First-principles data

DFT-r2SCAN predicts that Li substituting for Ti (7-fold site) in Ti5Te4 (I4/m) (1 in 15) has an energy of substitution of 0.0 eV.